With HSE06 ΔSCF on r2SCAN geometries, we obtain for the (Ta_Hf + V_O) complex in ordered Hf0.5Zr0.5O2 (space group Pc, No. 7) (polar orthorhombic phase, Hf and Zr in alternate (001) planes, charge +3, on the O site with 2 Hf at 2.13 to 2.25 Å and 2 Zr at 2.13 to 2.26 Å, atom: Ta with 6 O at 1.90 to 2.18 Å, part of the defect) (remark: such values missed their lab check, which had only other elements; the frozen core may make Ta's shifts 10 to 20% too large) a Ta 4f core-level binding energy shift relative to substitutional Ta on the Hf site in charge state +1 of -0.03 eV.